Formula & Space group & Theory & Remark & net spin moment [μB per atom] \\
\hline
TbScS3 & #155 & r²SCAN & 4f moments left out & 0.00 \\
VF3 & #14 & r²SCAN & - & 0.50 \\
MgMn3Rh4Te4 & #115 & r²SCAN & - & 0.00 \\
Tl4SnSe2S2 & P-1 & r2SCAN+rVV10 & - & 0.00 \\
Pb3Bi2Sn3S9 & R3m & r2SCAN+rVV10 & - & 0.00 \\
KV2O4 & #62 & r2SCAN+U & - & 0.43 \\
LiCu(BF4)F2 & #40 & r²SCAN & the magnetic order is undecided & 0.11 \\
Pb7S2I10 & #6 & GGA-PBE & - & 0.00 \\